{"compound": "ZnInGaO4", "space_group": "R3m", "system": "Ag on In's site, ordered model, neutral, 2 unpaired electrons, 1e20 defects/cm³, averaged over directions", "method": "r²SCAN + T-matrix and Boltzmann transport", "remark": "this method missed its lab check; leaves out scattering by the defect's spin or reorientation; the change in the bonds probably reaches beyond the atoms calculated; the real, disordered material conducts heat much less well; probably a little high, from the phonon mesh", "phonon thermal conductivity degradation (T = 300 K) [%]": 4.8, "thermal resistivity increment ΔW (300 K) [m K/kW]": 2.1}
{"compound": "β-Si3N4", "space_group": "P63/m", "system": "Se on N's site, 2c (on the threefold axis) N site, charge -1, no free-carrier scattering, 1e20 defects/cm³, averaged over directions", "method": "PBEsol (partly with r²SCAN force constants) + T-matrix and Boltzmann transport", "remark": "the same calculation in r2SCAN missed its lab check on dopants that give free carriers; the defect's scattering is probably a little low; may not be converged in the phonon mesh; this method makes the pure crystal's conductivity far too high; a defect's relative effect may be much too large", "phonon thermal conductivity degradation (T = 300 K) [%]": 62}
{"compound": "cubic ZnSe", "system": "substitutional antimony on the zinc site, charge +1, no free-carrier scattering, 1e20 defects/cm³", "method": "HSE06 (partly with r²SCAN force constants) + T-matrix and Boltzmann transport", "remark": "the same calculation in r2SCAN missed its lab check on dopants that give free carriers; the defect's scattering is probably a little low; from a small supercell, whose images affect the defect strongly", "phonon thermal conductivity degradation (T = 300 K) [%]": 49, "thermal resistivity increment ΔW (300 K) [m K/kW]": 54}
{"compound": "monoclinic Ga2O3", "system": "interstitial aluminum atom, charge +3, no free-carrier scattering, 1e20 defects/cm³, averaged over directions", "method": "r²SCAN + T-matrix and Boltzmann transport", "remark": "this method missed its lab check on dopants that give free carriers; the defect's scattering is probably a little low; probably a little high, from the phonon mesh", "phonon thermal conductivity degradation (T = 300 K) [%]": 33, "thermal resistivity increment ΔW (300 K) [m K/kW]": 27}